Computed values

compound	symmetry	case	theory	B0 [GPa]
BaPd2PAs	P4mm	-	PET-OMat-S (machine-learned potential)	59
hafnium cobalt nickel silicide HfCoNi2Si4	No. 6	-	SevenNet-l3i5 (machine-learned potential)	168
Sc2YN3	C2/m	-	PET-MAD-S 1.6 (machine-learned potential)	167
caesium germanium chloride	No. 221	on the lattice of CsGeBr3	CHGNet 0.3.0 (machine-learned potential)	21